DFT results

Formula; Space group; Method; Remark; Result
LaCoNiGa5; Imm2; DFT (PBEsol); -; "density of states within about 0.4 eV of the Fermi energy 0.424 states/eV per atom; G_Hill 52.86 GPa; E_VRH 135.1 GPa; maximum phonon frequency at Γ (simulation cell) 331.5 cm^-1; mixing energy relative to LaCo2Ga5 and LaNi2Ga5 in the Immm structure -4.245 meV per atom; Poisson's ratio (Voigt–Reuss–Hill average) 0.278"
Zr2TaSi2; P4/mbm; DFT (PBEsol); doubtful: the average over energy may be far from the value at the Fermi level itself, and can even change the other way; density of states within about 0.4 eV of the Fermi energy 0.470 states/eV per atom